First-principles data

MgZrSb (space group P4/nmm) / SOGGA / bulk modulus K 77 GPa
SnCd3S2TeSe (space group Pmm2) / OFR2 / computed bandgap energy 0.00 eV
GaIn2AlTeSeS2 (space group Pm) / PBEsol (remark: doubtful: the cell and its end members may not have kept one structure) / E_mix (ref. In3GaTeSeS2 and Al3GaTeSeS2, both Pm) 11.84 meV/atom
La2Au4AgGa3 (space group C222), Li substituting for Au (site 2 of 3), 1 in 12 / HISS / N(E) within ~0.4 eV of E_F 0.454 states/eV per atom
Sc3AgIn2 (space group P4/mmm), neutral N interstitial, 24-atom cell, from the pure elements / r2SCAN / energy of formation -1.99 eV
Al4RhIr (010) surface (space group C2/m), 3.6 Å thick film / MACE-MPA-0 (machine-learned potential) / surface energy γ 1.63 J/m^2
TiVLiSe4 (space group Cm) / PBEsol / formation enthalpy -1.04 eV per atom
Zr4Hf3CN6 (space group P1) / OFR2 / N(E) within ~0.4 eV of E_F 0.299 states/eV per atom
Ga4PdSc5 (110) surface (space group P4/mmm), 9.4 Å thick film / WC (remark: doubtful: it includes the strain energy of another functional's geometry) / surface energy γ 1.42 J/m^2
RhAsP (001) surface (space group P21), 13.7 Å thick film / r2SCAN / average nearest-neighbour interatomic distance 2.305 Å / extent of the slab's atomic coordinates along the surface normal 11.96 Å / minimum distance between any two atoms 2.233 Å
FeBe12 (space group I4/mmm), neutral Fe vacancy, 52-atom host supercell / HSE06 / N(E) within ~0.4 eV of E_F 0.138 states/eV per atom
SnCu4Sb (space group F-43m), neutral Sn antisite on the Sb site, 24-atom host supercell / TPSS / N(E) within ~0.4 eV of E_F 0.322 states/eV per atom
TlGdSe2 (space group R-3m), Hg on the Tl site, 1-in-7 replacement / PBEsol+SOC (remark: doubtful) / total magnetic moment per cell 48.68 μ_B / maximum local spin moment 6.729 μ_B / maximum absolute local orbital moment 0.053 μ_B
Z-phase CrTaN (101) surface (space group P4/nmm), 11.1 Å thick film / TM / work function 4.65 eV
SnGeSi6 (space group Amm2), neutral Ge antisite on the Si site (next to 2 Ge and 2 Si), 64-atom host supercell, chemical potentials taken from the elemental phases / PBEsol / energy of formation -0.07 eV
AlRh2Mn (space group Fm-3m) / SOGGA / N(E) within ~0.4 eV of E_F 0.572 states/eV per atom / spin polarisation in the vicinity of the Fermi level 79.99 % / maximum local spin moment 3.355 μ_B / MAE (positive for easy axis) 0.000 meV/atom / magneto-crystalline anisotropy energy (MAE) per volume (positive values favour an easy axis) 0.000 MJ/m³ / orbital magnetic moment of the most magnetic element 0.028 μ_B
Sn8Ni7 (space group P2/m), neutral Sn vacancy (next to 5 Ni and 1 Sn), 30-atom host supercell, Ni-rich regime / r2SCAN+rVV10 / energy of formation 1.70 eV
Hf2ZrRu3Co3Al3 (space group Imm2) / PET-OMat-S (machine-learned potential) / v_t (polycrystal) 3.091 km/s / elastic-constant Debye temperature T_D 420.0 K
MnSr3N3 (0001) surface (space group P63/m), 13.0 Å thick film / r2SCAN / N(E) within ~0.2 eV of E_F 0.260 states/eV per atom / spin polarisation in the vicinity of the Fermi level 82.27 % / maximum local spin moment 1.734 μ_B
TlGd2 (space group P63/mmc) / HSE06 / magnetization M 5.08 μ_B/atom
Hf2Se3Te (space group Pm), neutral Te vacancy, 24-atom cell, from the pure elements / N12 (remark: doubtful: it includes the strain energy of another functional's geometry) / energy of formation 2.05 eV
Ba3SiO (space group Pnma), (001) surface, 3.7 Å film / HISS / ionization energy 2.16 eV
Ni5Sc (space group P6/mmm), Al on the Ni site (6-fold site), with 3.33% aluminum / r2SCAN / N(E) within ~0.4 eV of E_F 0.878 states/eV per atom / spin polarisation in the vicinity of the Fermi level -40.20 % / maximum local spin moment 0.437 μ_B
Ga2AsSb (space group Pmn21), Sn on the Ga site (next to 1 As and 3 Sb), 1-in-16 replacement / HSE06 / computed largest gap near E_F 0.489 eV / computed energy gap between occupied and unoccupied states 0.000 eV [experimental value: undoped GaAs0.5Sb0.5 (alloy, F-43m): band gap 0.81 eV]
Zn3Cd2Te5 (space group R3m), Se on the Te site (site 4 of 5), 1-in-20 replacement / BEEF-vdW (remark: doubtful: it includes the strain energy of another functional's geometry) / substitutional energy -0.23 eV
RhZr8 (space group I4/mmm) / r2SCAN+SOC / computed bandgap energy 0.00 eV
Sn2InPd2Au (10-10) surface (space group P-3m1), 15.9 Å thick film / r2SCAN+SOC (remark: doubtful: the cells may differ in a second way, such as a distortion that only some of them made, so their differences needn't come from the stated change) / work function 4.69 eV
Sc6Te3SeS2 (space group C2/m), neutral Te vacancy (site 1 of 2), 36-atom host supercell, chemical potentials taken from the elemental phases / PET-OMat-S (machine-learned potential) / energy of formation 3.12 eV
FeCuI4 (space group C2) / LDA / maximum local spin moment 3.606 μ_B
Ni6ScSi6 (space group P-31m), Mn on the Ni site, 1-in-18 replacement / HSE06 / substitutional energy 2.16 eV
Ba2Ag2Cu2SeS3 (space group Cm) / PBEsol / static k value 21.1
GaCu2AgSc4 (space group R-3m) / PET-MAD-S 1.6 (machine-learned potential) / C44 35.86 GPa / Poisson's ratio from the Hill-averaged bulk and shear moduli 0.284 / aggregate compressional wave velocity V_P 5.012 km/s / v_t (polycrystal) 2.754 km/s / elastic-constant Debye temperature T_D 347.9 K